Cs2K2SI2 (I4/mmm) was studied in r2SCAN+rVV10 shifted to the HSE06 gap, where its refractive index at 589 nm (across c) equals 1.75 and its refractive index at 589 nm (along c) equals 1.82.

MgCd2Se3 (Imm2) was studied in r2SCAN+rVV10 shifted to the HSE06 gap, where its refractive index at 589 nm (along a) equals 2.58, its refractive index at 589 nm (along b) equals 2.55 and its refractive index at 589 nm (along c) equals 2.54.

Np2O2S (P-3m1) was studied in r2SCAN shifted to the HSE06 gap, where its refractive index at 589 nm (across c) equals 3.68 and its refractive index at 589 nm (along c) equals 3.36.

TlCoGaO4 (Imma) was studied in r2SCAN+U shifted to the HSE06 gap, where its refractive index at 589 nm (along a) equals 2.29, its refractive index at 589 nm (along b) equals 2.28 and its refractive index at 589 nm (along c) equals 2.31.

Within r2SCAN+rVV10 shifted to the HSE06 gap, HgGeS (P3m1) is found to have a refractive index at 589 nm (across c) of 3.76 and a refractive index at 589 nm (along c) of 4.18.

K2AgNbS4 (Fddd) was studied in r2SCAN+rVV10 shifted to the HSE06 gap, where its refractive index at 589 nm (along a) equals 2.46, its refractive index at 589 nm (along b) equals 2.43 and its refractive index at 589 nm (along c) equals 2.36.

CaY2Se4 (P2/m) was studied in r2SCAN+rVV10 shifted to the HSE06 gap, where its refractive index at 589 nm (at 30° from c) equals 2.53, its refractive index at 589 nm (along b) equals 2.64 and its refractive index at 589 nm (at 12° from a) equals 2.69.

Fr2PaF6 (P-3m1) was studied in r2SCAN shifted to the HSE06 gap, where its refractive index at 589 nm (across c) equals 1.58 and its refractive index at 589 nm (along c) equals 1.56.

Within r2SCAN shifted to the HSE06 gap, RbNaReH9 (Pnma) is found to have a refractive index at 589 nm (along a) of 1.78, a refractive index at 589 nm (along b) of 1.77 and a refractive index at 589 nm (along c) of 1.78.

Ti(TeO3)2 (P21/c) was studied in r2SCAN shifted to the HSE06 gap, where its refractive index at 589 nm (at 3° from c) equals 2.07, its refractive index at 589 nm (along b) equals 2.18 and its refractive index at 589 nm (nearly perpendicular to the bc plane) equals 2.20.

Within r2SCAN shifted to the HSE06 gap, NaHgRhF6 (P-31c) is found to have a refractive index at 589 nm (across c) of 1.75 and a refractive index at 589 nm (along c) of 1.74.

Within r2SCAN shifted to the HSE06 gap, Ag2AuSbS4 (Pmn21) is found to have a refractive index at 589 nm (along a) of 2.56, a refractive index at 589 nm (along b) of 3.36 and a refractive index at 589 nm (along c) of 3.50.